DFT results

Zn4S2SeTe (Pm), P_S defect (site 1 of 2), (001) biaxial strain ε = -2.4% (a {10-10} plane of the underlying hexagonal structure), substituted fraction 1/8 by r2SCAN meta-GGA (remark: doubtful: it includes the strain energy of another functional's geometry) => substitution energy 1.93 eV